Computed values

Ge<sub>4</sub>InBi<sub>3</sub>Te<sub>10</sub> (Pm); r2SCAN; mean bond length between the In site and its 6 nearest neighbours 3.075 Å
InNbO<sub>4</sub> (P2<sub>1</sub>/c); PBE; mean bond length between the In site and its 6 nearest neighbours 2.262 Å
InTaSe<sub>4</sub> (P2/m); PBE+D3(BJ); mean bond length between the In site and its 6 nearest neighbours 2.753 Å
InScSi2O7 (C2); PBEsol; mean bond length between the In site and its 6 nearest neighbours 2.180 Å
In<sub>2</sub>Cd<sub>3</sub>SnO<sub>8</sub> (Cm); r2SCAN; mean bond length between the In site and its 6 nearest neighbours 2.261 Å
In<sub>3</sub>SbSeTe<sub>5</sub> (Cm); PBEsol; mean bond length between the In site and its 6 nearest neighbours 2.995 Å